When YNi2Cu4 in I4/mmm is calculated with r2SCAN+rVV10, the formation enthalpy is -0.1 eV per atom.
When Ir2TaMg in P4/mmm, #123 is calculated with OFR2, the formation enthalpy is -0.6 eV per atom.
When Pd2HfP2 in P-3m1, #164 is calculated with r2SCAN, the formation enthalpy is -0.8 eV per atom.
We ran PBEsol on orthorhombic BeSiN2 and found that its formation enthalpy is -1.3 eV per atom.
We ran AM05 on BeCdGe2As4 in I-4 (remark: doubtful: it includes the strain energy of another functional's geometry) and found that its formation enthalpy is -0.1 eV per atom.
When Ge3BiGaTe6 in R3m, #160 is calculated with LDA, the formation enthalpy is -0.1 eV per atom.
We ran r2SCAN on ZnPdLaSi2 in I-4m2, #119 and found that its formation enthalpy is -0.8 eV per atom.
When ordered AlP0.75As0.25 in R-3m, #166 is calculated with optB88-vdW (remark: doubtful: it includes the strain energy of another functional's geometry), the formation enthalpy is -0.4 eV per atom.
When ZnInAsSe in R3m is calculated with RPA@r2SCAN, the formation enthalpy is -0.6 eV per atom.
When Al7AuSr2 in P-4m2, #115 is calculated with HSE06 (remark: doubtful: it includes the strain energy of another functional's geometry), the formation enthalpy is -0.4 eV per atom.
When Cu2TiSi in F-43m, #216 is calculated with LAK, the formation enthalpy is -0.1 eV per atom.
When CdKP in P4/nmm, #129 is calculated with PET-OMat-S+D3(BJ) (machine-learned potential), the formation enthalpy is -0.4 eV per atom.